Computed values

r²SCAN+rVV10 predicts that Pd4AuTl3Se2 (I4/mmm) has an energy above competing phases of 48 meV/atom and a states at Fermi level of 0.33 per eV per atom.